Simulation summary

Be$_4$Si$_{11}$H$_{21}$ (P-1, No. 2); an independent-particle absorption spectrum (r2SCAN, shifted to HSE06's gap); calculated height of the onset of absorption above the band gap 0.25 eV; birefringence at 589 nm 0.507; refractive index at 589 nm 2.14
Ca3IrO6 (R-3); an independent-particle absorption spectrum (r2SCAN, shifted to HSE06's gap); calculated height of the onset of absorption above the band gap 0.06 eV; birefringence at 589 nm 0.155; refractive index at 589 nm 2.51
Ge7As7P24 (P-1), gap: HSE06, wavelength: 589, thickness: 500; an independent-particle absorption spectrum (r2SCAN+rVV10, shifted to HSE06's gap); calculated height of the onset of absorption above the band gap 0.13 eV; refractive index at 589 nm 3.94; birefringence at 589 nm 0.479
rutile TiO$_2$; an independent-particle absorption spectrum (r2SCAN, shifted to HSE06's gap); calculated height of the onset of absorption above the band gap 0.51 eV; birefringence at 589 nm 0.201; refractive index at 589 nm 2.57 [measured: size of the birefringence 0.287 (rutile, mean value), refractive index 2.616 (rutile, at 589 nm, lower of two principal indices)]
DyCuO$_3$ (Pnma, No. 62), gap: HSE06, wavelength: 589, thickness: 30; an independent-particle absorption spectrum (r2SCAN+U+rVV10, shifted to HSE06's gap) (remark: 4f levels left out); calculated height of the onset of absorption above the band gap 0.22 eV; refractive index at 589 nm 3.48; birefringence at 589 nm 0.335
Zn2Ti3O8 (P-1), gap: G0W0, wavelength: 589, thickness: 500; an independent-particle absorption spectrum (r2SCAN, shifted to G0W0's gap); calculated height of the onset of absorption above the band gap 0.08 eV; refractive index at 589 nm 2.21; birefringence at 589 nm 0.221
LaScNb6O12 (P-31m), gap: own, wavelength: 1550, thickness: 500; DFT (r2SCAN); calculated height of the onset of absorption above the band gap 0.01 eV; calculated Kane energy of the transition across the least direct gap 1.65 eV; refractive index at 1550 nm 2.90; birefringence at 1550 nm 0.858
Bi$_2$MoO$_6$ (Pca2$_1$, No. 29); an independent-particle absorption spectrum (r2SCAN, shifted to HSE06's gap); calculated height of the onset of absorption above the band gap 0.33 eV; birefringence at 589 nm 0.115; refractive index at 589 nm 2.49
RbInBr$_2$ (Pnma, No. 62); an independent-particle absorption spectrum (r2SCAN, shifted to HSE06's gap); calculated height of the onset of absorption above the band gap 0.10 eV; birefringence at 589 nm 0.609
InSbO$_4$ (Cmmm, No. 65); an independent-particle absorption spectrum (r2SCAN+rVV10, shifted to HSE06's gap); calculated height of the onset of absorption above the band gap 0.77 eV; birefringence at 589 nm 0.101; refractive index at 589 nm 2.00
Ba$_2$ZrTeO$_6$ (Fm-3m, No. 225); an independent-particle absorption spectrum (r2SCAN, shifted to HSE06's gap); calculated height of the onset of absorption above the band gap 0.05 eV; birefringence at 589 nm 0.000; refractive index at 589 nm 2.39
Rb$_3$KTe$_4$ (Pbam, No. 55); an independent-particle absorption spectrum (r2SCAN+rVV10, shifted to HSE06's gap); calculated height of the onset of absorption above the band gap 0.42 eV; birefringence at 589 nm 0.842; refractive index at 589 nm 2.54
Be$_3$Si$_6$H$_8$F$_6$ (C2, No. 5); an independent-particle absorption spectrum (r2SCAN, shifted to HSE06's gap); calculated height of the onset of absorption above the band gap 0.52 eV; birefringence at 589 nm 0.465; refractive index at 589 nm 1.91
LiPdCrO$_4$ (Imma, No. 74), gap: own, wavelength: 589, thickness: 200; r2SCAN+U; calculated height of the onset of absorption above the band gap 0.47 eV; calculated Kane energy of the transition across the least direct gap 0.00 eV; refractive index at 589 nm 2.67; birefringence at 589 nm 0.281
Al$_5$Nb$_3$O$_{12}$ (Cmcm, No. 63); an independent-particle absorption spectrum (r2SCAN+rVV10, shifted to HSE06's gap); calculated height of the onset of absorption above the band gap 0.18 eV; birefringence at 589 nm 1.152; refractive index at 589 nm 2.79
Ga$_2$SnSe$_3$ (P6$_3$mc, No. 186); an independent-particle absorption spectrum (r2SCAN+rVV10, shifted to HSE06's gap); calculated height of the onset of absorption above the band gap 0.43 eV; birefringence at 589 nm 0.100; refractive index at 589 nm 3.06